DFT results

Task: estimate the AM05 result for YTaN2 (P63/mmc).
Answer: D(E) averaged from about 0.2 eV below to about 0.2 eV above E_F 0.038 states/eV per atom

Task: estimate the SevenNet-0 (machine-learned potential) result for Al3 As2 In2 Sb3 (#160) (-1.5% (0001) biaxial strain).
Answer: energy difference ΔE with respect to the unstrained lattice 3.266 meV per atom and avg. in-plane stress (+ = tension) -1.193 GPa

Q: What does HSE06 give for Al1 Mg1 Pt2 Sr1 (#119)?
A: The calculated bandgap is 0.00 eV.

Task: estimate the r2SCAN+SOC result for Ru3 Ta2 Zr1 (#123).
Answer: formation energy from the elements -0.49 eV atom⁻¹